Computed values

1. ZnMnCr4S8 in F-43m, at 300 K: r²SCAN 100 × F_cubic/F_harmonic at classical thermal displacements 16, 4ph percentage of the scattering rate of heat-carrying modes 4, Wigner coherence term as a percentage of total κ_L 2
2. GaAlSb2 in P-4m2, at 600 K: r2SCAN+rVV10 100 × F_cubic/F_harmonic at classical thermal displacements 23, 4ph percentage of the scattering rate of heat-carrying modes 34, Wigner coherence term as a percentage of total κ_L 0.00
3. monoclinic germanium phosphide in No. 12, at a temperature of 600 K: r2SCAN+rVV10 100 × F_cubic/F_harmonic at classical thermal displacements 20, 4ph percentage of the scattering rate of heat-carrying modes 14, Wigner coherence term as a percentage of total κ_L 1
4. magnesium tin germanide Mg6Sn2Ge in No. 71, at a temperature of 600 K: r²SCAN 100 × F_cubic/F_harmonic at classical thermal displacements 29, 4ph percentage of the scattering rate of heat-carrying modes 10, Wigner coherence term as a percentage of total κ_L 11
5. GeAsP in P21, at 600 K: r2SCAN+rVV10 100 × F_cubic/F_harmonic at classical thermal displacements 21, 4ph percentage of the scattering rate of heat-carrying modes 11, Wigner coherence term as a percentage of total κ_L 0.00
6. cerium chromium sulfide CeCrS3 in No. 62, at a temperature of 300 K: r²SCAN 100 × F_cubic/F_harmonic at classical thermal displacements 16, 4ph percentage of the scattering rate of heat-carrying modes 5, Wigner coherence term as a percentage of total κ_L 4
7. gallium vanadate in No. 12, at a temperature of 300 K: r²SCAN 100 × F_cubic/F_harmonic at classical thermal displacements 13, 4ph percentage of the scattering rate of heat-carrying modes 11, Wigner coherence term as a percentage of total κ_L 13
8. silver niobium selenide Ag3NbSe4 in No. 215, at a temperature of 300 K: r2SCAN+rVV10 100 × F_cubic/F_harmonic at classical thermal displacements 20, 4ph percentage of the scattering rate of heat-carrying modes 35, Wigner coherence term as a percentage of total κ_L 4
9. lithium tungsten oxide-IV, at a temperature of 300 K: r²SCAN 100 × F_cubic/F_harmonic at classical thermal displacements 16, 4ph percentage of the scattering rate of heat-carrying modes 9, Wigner coherence term as a percentage of total κ_L 13
10. Ba2AuAs in Fm-3m, at 300 K: r2SCAN+rVV10 100 × F_cubic/F_harmonic at classical thermal displacements 23, 4ph percentage of the scattering rate of heat-carrying modes 14, Wigner coherence term as a percentage of total κ_L 8
11. ordered Mg0.75Cd0.25Te in No. 115, at a temperature of 300 K: r2SCAN+rVV10 100 × F_cubic/F_harmonic at classical thermal displacements 23, 4ph percentage of the scattering rate of heat-carrying modes 19, Wigner coherence term as a percentage of total κ_L 1
12. cadmium zinc tin arsenide CdZnSn2As4 in No. 82, at a temperature of 300 K: r2SCAN+rVV10 100 × F_cubic/F_harmonic at classical thermal displacements 18, 4ph percentage of the scattering rate of heat-carrying modes 15, Wigner coherence term as a percentage of total κ_L 1
13. half-Heusler TiIrAs in F-43m, at 600 K: r²SCAN 100 × F_cubic/F_harmonic at classical thermal displacements 19, 4ph percentage of the scattering rate of heat-carrying modes 5, Wigner coherence term as a percentage of total κ_L 1
14. iron trigallide in No. 136, at a temperature of 600 K: r²SCAN 100 × F_cubic/F_harmonic at classical thermal displacements 20, 4ph percentage of the scattering rate of heat-carrying modes 10, Wigner coherence term as a percentage of total κ_L 11
15. thorium(IV) nitride in No. 166, at a temperature of 600 K: r²SCAN 100 × F_cubic/F_harmonic at classical thermal displacements 17, 4ph percentage of the scattering rate of heat-carrying modes 17, Wigner coherence term as a percentage of total κ_L 16
16. silver tin fluoride AgSnF6 in No. 2, at a temperature of 300 K: r²SCAN 100 × F_cubic/F_harmonic at classical thermal displacements 21, 4ph percentage of the scattering rate of heat-carrying modes 23, Wigner coherence term as a percentage of total κ_L 12
17. Mg2Ag2TeO6 in No. 12, at a temperature of 300 K: r²SCAN 100 × F_cubic/F_harmonic at classical thermal displacements 15, 4ph percentage of the scattering rate of heat-carrying modes 15, Wigner coherence term as a percentage of total κ_L 2
18. Al2ZnSeS3 in No. 1, at a temperature of 600 K: r²SCAN 100 × F_cubic/F_harmonic at classical thermal displacements 24, 4ph percentage of the scattering rate of heat-carrying modes 12, Wigner coherence term as a percentage of total κ_L 2
19. BaSeS3 in No. 62, at a temperature of 300 K: r2SCAN+rVV10 100 × F_cubic/F_harmonic at classical thermal displacements 19, 4ph percentage of the scattering rate of heat-carrying modes 8, Wigner coherence term as a percentage of total κ_L 12
20. calcium bismuth arsenide Ca3BiAs in No. 59, at a temperature of 300 K: r2SCAN+rVV10 100 × F_cubic/F_harmonic at classical thermal displacements 18, 4ph percentage of the scattering rate of heat-carrying modes 19, Wigner coherence term as a percentage of total κ_L 15
21. gadolinium manganese gallium sulfide Gd3MnGaS7 in No. 173, at a temperature of 300 K: r²SCAN 100 × F_cubic/F_harmonic at classical thermal displacements 17, 4ph percentage of the scattering rate of heat-carrying modes 5, Wigner coherence term as a percentage of total κ_L 11
22. nickel manganese tin oxide Ni2MnSnO6 in No. 146, at a temperature of 600 K: r2SCAN+U 100 × F_cubic/F_harmonic at classical thermal displacements 20, 4ph percentage of the scattering rate of heat-carrying modes 4, Wigner coherence term as a percentage of total κ_L 5
23. calcium rhodium oxide CaRh2O4 in No. 227, at a temperature of 300 K: r²SCAN 100 × F_cubic/F_harmonic at classical thermal displacements 15, 4ph percentage of the scattering rate of heat-carrying modes 4, Wigner coherence term as a percentage of total κ_L 5
24. zinc beryllium selenide ZnBeSe2 in No. 31, at a temperature of 600 K: r²SCAN 100 × F_cubic/F_harmonic at classical thermal displacements 27, 4ph percentage of the scattering rate of heat-carrying modes 17, Wigner coherence term as a percentage of total κ_L 2
25. Ba3Fe2PtO9 in P63mc, at 600 K: r2SCAN+U 100 × F_cubic/F_harmonic at classical thermal displacements 25, 4ph percentage of the scattering rate of heat-carrying modes 18, Wigner coherence term as a percentage of total κ_L 37
26. aluminium sulphide in No. 9, at a temperature of 600 K: r²SCAN 100 × F_cubic/F_harmonic at classical thermal displacements 23, 4ph percentage of the scattering rate of heat-carrying modes 16, Wigner coherence term as a percentage of total κ_L 4
27. magnesium nickel fluoride MgNiF6 in No. 148, at a temperature of 300 K: r2SCAN+U 100 × F_cubic/F_harmonic at classical thermal displacements 16, 4ph percentage of the scattering rate of heat-carrying modes 10, Wigner coherence term as a percentage of total κ_L 3
28. RaZnAsF in P4/nmm, at 300 K: r²SCAN 100 × F_cubic/F_harmonic at classical thermal displacements 23, 4ph percentage of the scattering rate of heat-carrying modes 8, Wigner coherence term as a percentage of total κ_L 3
29. potassium cobalt selenide K2CoSe2 in No. 72, at a temperature of 300 K: r2SCAN+rVV10 100 × F_cubic/F_harmonic at classical thermal displacements 26, 4ph percentage of the scattering rate of heat-carrying modes 10, Wigner coherence term as a percentage of total κ_L 8
30. arsenic dioxide in No. 2, at a temperature of 600 K: r2SCAN+rVV10 100 × F_cubic/F_harmonic at classical thermal displacements 18, 4ph percentage of the scattering rate of heat-carrying modes 22, Wigner coherence term as a percentage of total κ_L 13
31. nickel titanium oxide in No. 161, at a temperature of 600 K: r2SCAN+U 100 × F_cubic/F_harmonic at classical thermal displacements 22, 4ph percentage of the scattering rate of heat-carrying modes 8, Wigner coherence term as a percentage of total κ_L 11
32. lanthanum cadmium aluminum sulfide La3CdAlS7 in No. 173, at a temperature of 300 K: r²SCAN 100 × F_cubic/F_harmonic at classical thermal displacements 18, 4ph percentage of the scattering rate of heat-carrying modes 6, Wigner coherence term as a percentage of total κ_L 15